Calculated properties

PBE0-D3(BJ)//ωB97X-D3(BJ) run on gas-phase dissociative electron attachment e⁻ + Sn(OH)(iPr-amd) → Sn(iPr-amd) + OH⁻, iPr-amd: N,N'-diisopropylacetamidinato (remark: not checked against measurements) finished: thermochemical threshold energy at 0 K = 2.20 eV
PBEsol ΔSCF on r2SCAN+rVV10 geometries run on bare RuAl(110) surface, C atom (bonded to H and 2 C, and to Ru of the surface; one of 2 alike) of intact adsorbed RuCp2, adsorbed at a surface density of 1.00 × 10¹⁴ per cm² (remark: not checked against measurements; partly dissociated, with a bond stretched by over 18%; at best metastable, as a reacted form is lower) finished: core-level C 1s binding-energy shift (relative to C bonded to H, 2 C and Ru in gaseous RuCp2, after adding the adsorbate-free surface's work function) = -1.37 eV
BEEF-vdW on rev-vdW-DF2 geometries run on pristine Ta(110), ordered monolayer of the thiol C6H5F9S (R-SH → RS* + ½ H2, R = 1H,1H,2H,2H-perfluorohexyl), coverage 2.61 molecules nm⁻², 1 per surface cell (remark: not checked against measurements) finished: reaction energy per molecule (from the uncoated surface and the gas, negative if favourable) = -3.06 eV, work function of the uncoated surface = 5.01 eV
rev-vdW-DF2 on r2SCAN+rVV10 geometries run on ZnSnO3 in non-crystalline form, one Ne atom, at one cell's bottleneck, in a ring of 2 Sn, 4 Zn and 6 O atoms, centred 1.44 Å from the nearest atom of the undisturbed glass, closest contact Ne to O 2.18 Å (remark: not checked against measurements; a learned potential made the glass; bonds of the glass change; the energy may include a settling of the glass) finished: barrier to diffusion (highest point of the easiest path through the glass, relative to the lowest site) = 2.32 eV
r2SCAN+rVV10//rev-vdW-DF2 run on the reaction Ir(EtCp)(cod)* → Ir(EtCp)* + cod* on Ir(111) precovered with 5.6 NH per nm², 1.61 nm² cell, cod: 1,5-cyclooctadiene (remark: the same calculation in rev-vdW-DF2 missed its lab check on clean surfaces' barriers; the layer has a lower arrangement that the search missed; the search may have missed a lower arrangement of the layer; the path may rise further; only an estimate, as no saddle converged; DFT didn't follow the whole path) finished: activation barrier from the adsorbed reactant = 2.44 eV, energy of the transition state relative to the gas-phase reactant = 1.02 eV
RPBE//r2SCAN+rVV10 run on clean AlN(10-10) slab, reaction N2H4(g) → NH2* + NH2* (dissociative adsorption; NH2 goes to the Al atom and NH2 to the N atom) at two top atoms that face each other across a trough (bare Al and bare N), 1.23 nm² surface cell (remark: not checked against measurements) finished: adsorption energy before reaction (negative if bound) = -1.81 eV, reaction energy (from the separated reactants to the product) = -1.43 eV
HSE06 run on SiO2 on (1-100) 4H-SiC, Si atom (bonded to 3 C at 1.89 to 1.95 Å and 1 Si at 2.51 Å; 1.5 Å from the defect's centre; 1.1 Å into the 4H-SiC from the interface) at an O vacancy (charge 0; 0.3 Å into the amorphous SiO2 from the interface) in a stack (remark: one small model of the interface) finished: intrinsic-atomic-orbital (IAO) charge of Si (ground state) = 0.74 e
ωB97X-D3(BJ) run on the gas-phase ligand exchange InF3 + Si(CH3)3(N(CH3)2) → In(N(CH3)2)F2 + SiF(CH3)3 finished: activation entropy at 298 K and 1 bar (from separated reactants, singlet path) = -205.6 J/(mol K), zero-point contribution to the activation enthalpy (from separated reactants, singlet path) = 9.3 kJ/mol
PBEsol run on bare GaN(10-10) surface, band of the Ga-N stretch of N bonded to three Ga and Hf (mixed with the symmetric Hf-N stretch of N bonded to three Ga and Hf; the higher in wavenumber of 2 such; one mode per cell) at the reacting site after the step HfCl4 → HfCl3* + Cl*, 1.0 nm² supercell (remark: not checked against measurements; the product may have lower forms; rough, from few k-points) finished: infrared intensity (per cell, summed over both in-plane directions) = 29 km/mol
r2SCAN+rVV10 run on hydrogenated amorphous silicon carbonitride (a-SiCN:H, 21 at.% H, Si46N32C26H28 cell), reaction Si-N + H2 → Si-H + H-N of one molecule with one Si-N bond, for a single 1.87 Å bond selected for its low transition-state energy, attacked Si coordinated by 3 N and 1 C, leaving N by 3 Si at 108° and 133° to that bond (remark: not checked against measurements; the glass is a bond-switching model; this glass's gap and easiest reactions may be those of defects) finished: energy of the molecule beside the bond before it reacts (relative to the free gas and the empty glass) = 1.00 eV
HSE06-D3(BJ) on r2SCAN+rVV10 geometries run on one C atom on free-standing graphene with a divacancy whose 4 rim atoms are replaced by N and O in turn (remark: barely checked against measurements; a lower state that displaces an atom of the sheet isn't counted) finished: binding energy (at its deepest site, against the free atom, positive if bound) = 3.11 eV, energy relative to an adatom on the pristine sheet (at its deepest site) = -2.14 eV
r2SCAN ΔSCF on r2SCAN+rVV10 geometries run on hydroxylated anatase TiO2(001), with 4.7 terminal OH per nm², N atom (bonded to 2 C and Si, and to Ti of the surface) of intact adsorbed SiMe2(NMe2)2, coverage 0.78 per nm² (remark: not checked against measurements; the real surface's full reconstruction is left out; at best metastable, as a reacted form is lower) finished: core-level N 1s binding-energy shift (relative to N bonded to 2 C and Si in gaseous SiMe2(NMe2)2) = 0.38 eV, initial-state part of the N 1s shift (relative to N bonded to 2 C and Si in gaseous SiMe2(NMe2)2) = 2.06 eV, final-state (screening) part of the N 1s shift (relative to N bonded to 2 C and Si in gaseous SiMe2(NMe2)2) = -1.68 eV